Computed values

Ag3Cd2BiO6 [C2/m, monoclinic], (010)-oriented surface, 15.2 Å film; WC; surface energy: 0.6 J/m²
NbRh3In2 [P4/mmm, tetragonal]; MACE-MPA-0 (machine-learned potential); volume: 17 Å³ per atom
Cu2ZnAlTe4 [I-42m, tetragonal], S-for-Te substitution, 1 in 16; r2SCAN; lattice constant a: 5.902 Å; lattice constant c: 12.14 Å; mean distance from the doped site to its 4 nearest neighbours: 2.328 Å; change in volume per atom: -2.289 %
Pt5NiAl9 [P3m1, trigonal], neutral vacancy on the Al sublattice (site 4 of 9), 45-atom cell, from the pure elements; PET-OMAD-S (machine-learned potential); defect formation energy: 2.2 eV
TaNb4Se4 [I4/m, tetragonal]; PET-MAD-S 1.6 (machine-learned potential); shear modulus (Hill average): 56.56 GPa; Young's modulus (Hill average): 144.2 GPa; elastic constant C11: 159.7 GPa; elastic constant C12: 87.81 GPa; elastic constant C13: 71.44 GPa; elastic constant C33: 179.0 GPa
NbAu2 [P6/mmm, hexagonal], Cd-for-Au substitution, 1 in 18; r2SCAN+rVV10; density of states within about 0.4 eV of the Fermi level: 0.411 states/eV per atom
La2H5 [I4_1/amd, tetragonal], (110)-oriented surface, 5.8 Å film; HISS (remark: doubtful: it includes the strain energy of another functional's geometry); surface energy: 0.9 J/m²
CdCN2 [R-3m], (10-10) surface, 4.1 Å film; r2SCAN; work function: 5.4 eV
Al [R-3m], (0001) surface, 14.0 Å film; vdW-DF-cx; work function: 3.9 eV [observed: Al (Fm-3m): work function = 4.28 eV (clean metal electrode)]
LaCoNiAs2 [I-4m2, tetragonal], (100)-oriented surface, 8.1 Å film; r2SCAN; density of states within about 0.2 eV of the Fermi level: 0.493 states/eV per atom; spin polarisation near the Fermi level: 15.64 %; largest spin moment on one atom: 1.260 μB
B1 yttrium nitride; HSE06; calculated band gap: 1.1 eV [observed: band gap = 1.5 eV]
Ti3Mo2Zn [P4/mmm], (101) surface, 6.0 Å film; PBEsol; work function: 3.5 eV
BaPtZn [P63/mmc], In substituting for Zn, 1 in 12; optB88-vdW; density of states within about 0.4 eV of the Fermi level: 0.468 states/eV per atom
BaOsBiO6 [P312, trigonal]; HISS; largest spin moment on one atom: 0.833 μB
CoPdAs6 [C2/m, monoclinic]; SG4; density of states within about 0.4 eV of the Fermi level: 0.420 states/eV per atom
SrAu5Ga [I-4m2], (100) surface, 7.1 Å film; r2SCAN; surface energy: 0.8 J/m²